Calculated properties

Within DFT-HSE06, an O vacancy with added 2 H near the interface of amorphous Al2O3 on bixbyite In2O3(001) (7.3 Å into the bixbyite In2O3 from interface 1) (remark: one site in one model; the passivant doesn't stay bonded at the defect; an unsure charge correction; this method missed its lab check) is found to have a +4/+2 transition level above the VBM of bixbyite In2O3 of 2.33 eV.